Relaxed structures from a DFT study of the gas-phase ligand exchange Ni(CH2CHCH2)Cp + Ga(CH3)3 → Ni(CH3)Cp + Ga(CH2CHCH2)(CH3)2

They can include metastable forms and fragments. Learned potentials proposed many of the starting structures.

The reactants' complex (11 C, 1 Ga, 19 H and 1 Ni atoms, singlet), relaxed in ωB97X-D3(BJ):
32
pbc="F F F"
Ni -0.429 -1.183 -0.589
C -2.254 -0.71 -1.207
H -2.571 -1.606 -1.752
H -2.435 0.243 -1.711
C -2.163 -0.737 0.204
H -2.204 0.191 0.778
C -1.651 -1.918 0.789
H -1.929 -2.896 0.38
H -1.36 -1.907 1.843
C 1.312 -0.201 -1.431
H 1.436 0.854 -1.666
C 1.694 -0.853 -0.239
H 2.187 -0.406 0.622
C 1.351 -2.244 -0.376
H 1.524 -3.01 0.38
C 0.851 -2.465 -1.69
H 0.538 -3.419 -2.112
C 0.748 -1.191 -2.312
H 0.366 -0.995 -3.314
Ga 0.343 1.65 0.903
C -0.122 0.751 2.604
H -1.196 0.567 2.75
H 0.226 1.384 3.437
H 0.406 -0.212 2.691
C 2.209 2.306 0.762
H 2.221 3.349 1.126
H 2.915 1.739 1.388
H 2.6 2.326 -0.267
C -0.969 2.502 -0.311
H -0.85 3.597 -0.236
H -0.775 2.229 -1.359
H -2.02 2.266 -0.085

An intermediate (11 C, 1 Ga, 19 H and 1 Ni atoms, singlet), relaxed in ωB97X-D3(BJ):
32
pbc="F F F"
Ni -0.963 0.481 0.192
C 0.116 0.872 -1.439
H -0.059 0.218 -2.306
H -0.398 1.825 -1.635
C 1.575 1.112 -1.215
H 1.818 1.851 -0.441
C 2.592 0.464 -1.806
H 2.421 -0.279 -2.589
H 3.63 0.677 -1.534
C -2.631 1.27 1.367
H -3.662 0.934 1.253
C -1.636 0.651 2.215
H -1.805 -0.21 2.861
C -0.437 1.387 2.106
H 0.498 1.186 2.625
C -0.646 2.365 1.092
H 0.094 3.084 0.74
C -2.032 2.342 0.698
H -2.5 2.998 -0.035
Ga 0.615 -1.17 -0.205
C -1.682 -1.332 -0.236
H -1.355 -2.275 0.249
H -1.778 -1.533 -1.312
H -2.686 -1.164 0.175
C 0.893 -2.412 -1.709
H 1.963 -2.624 -1.856
H 0.396 -3.368 -1.472
H 0.474 -2.048 -2.658
C 1.643 -1.309 1.471
H 0.973 -1.464 2.331
H 2.358 -2.145 1.426
H 2.21 -0.383 1.647
